Within PBE, HfV4N5 (space group Immm) is found to have a volume of 9.6 Å³/atom.

Si2CGe (space group P-4m2) was studied in r2SCAN, where its volume equals 15.1 Å³/atom.